Task: estimate the r2SCAN+rVV10 result for hexagonal CrSb(101̄0)/hexagonal WS₂(0001).
Answer: closest atomic contact across the interface 3.23 Å and interface dipole 0.0857 eV

Q: What does r2SCAN+rVV10 give for TiSi₂(010) (Cmcm)/rhombohedral Ge₄As₂Te₇(0001), lattice match 2?
A: The closest atomic contact across the interface is 2.69 Å and the interface dipole is -0.161 eV.